DFT results

According to r2SCAN, Zn<sub>8</sub>Au<sub>3</sub>Sr<sub>3</sub> (space group Immm) has a formation energy of -0.38 eV per atom.
At the r2SCAN level, Sn<sub>2</sub>Au<sub>4</sub>Sr<sub>3</sub> (space group C2/m) shows a reflectance (450 nm) of 52 %, a reflectance (550 nm) of 52 %, a reflectance (633 nm) of 53 % and a reflectance (650 nm) of 53 %.
According to r2SCAN shifted to the HSE06 gap, CuCaBa<sub>3</sub>Si<sub>6</sub>O<sub>17</sub> (space group Ama2) has a refractive index at 589 nm (along a) of 1.61, a refractive index at 589 nm (along b) of 1.63 and a refractive index at 589 nm (along c) of 1.62.
According to r2SCAN, K<sub>2</sub>PO<sub>2</sub>N (space group Cmcm) has a hole mass (along c) of 0.36 m_e, a hole mass (along b) of 8.3 m_e and a hole mass (along a) of 36 m_e.
At the r2SCAN level, Au<sub>4</sub>La<sub>3</sub>Si<sub>2</sub> (space group C2/m) shows an elastic constant (C44) of 40.2 GPa, an elastic constant (C55) of 36.8 GPa, an elastic constant (C66) of 36.6 GPa, an elastic constant (C15) of -16.4 GPa, an elastic constant (C25) of -9.6 GPa and an elastic constant (C35) of -15.3 GPa.
According to r2SCAN+rVV10, Rb<sub>2</sub>GeTeSeS (space group C2/m) has a formation energy of -0.97 eV per atom.
According to HSE06, YFePoO6 (space group P-31c) has a calculated least direct gap of 2.94 eV and a calculated band gap with spin-orbit coupling of 2.83 eV.
At the r2SCAN level, InBi<sub>2</sub>O<sub>4</sub>Cl (space group P4/mmm) shows a distance to the next valence band of 0.83 eV.
According to r2SCAN, zirconium nitride fluoride (space group P2<sub>1</sub>/c) has a field gradient Vzz (Zr) of 9.48 ×10²¹ V/m², a field gradient's asymmetry (Zr) of 0.64, a quadrupole coupling size (Zr) of 40.3 MHz, a highest NQR line (Zr) of 11.3 MHz, a field gradient Vzz (N) of -0.50 ×10²¹ V/m² and a field gradient's asymmetry (N) of 0.85.
According to r2SCAN+rVV10, AcTl<sub>2</sub>CsCl<sub>6</sub> (space group R3) has an electron mass (in the ab plane) of 1.5 m_e and an electron mass (along c) of 0.95 m_e.
At the r2SCAN level, Zn<sub>5</sub>Ca<sub>2</sub>Ge<sub>3</sub> (space group P-4m2) shows a mean Bader charge (Ca) of 1.42 e, a mean Bader charge (Zn) of -0.22 e and a mean Bader charge (Ge) of -0.57 e.
According to r2SCAN+U shifted to the HSE06 gap, Cr$_{2}$VMoO$_{6}$ (space group R3, no. 146) has a calculated onset above band gap of 0.09 eV, an onset of direct absorption at 10 per μm of 3.47 eV, a direct absorption at 589 nm of 0.00 per μm and an efficiency of an ideal solar cell 0.5 μm thick by direct absorption of 12.5 %.